| Compound | Case | Functional | Mean r(Sn–N) [Å] | Smallest intermolecular H–H separation [Å] | Shortest intermolecular C···H distance [Å] | Smallest intermolecular C–C separation [Å] | Shortest intermolecular Sn···C distance [Å] |
|---|---|---|---|---|---|---|---|
| solid Sn(C10H21N2)(hmds) (C10H21N2 has SMILES CC(C)(C)N=CC[N-]C(C)(C)C) | molecular crystal, space group P-1, 2 formula units per primitive cell, an ordered model of a disordered crystal | rev-vdW-DF2 | 2.230 | 2.11 | 2.80 | 3.57 | 4.26 |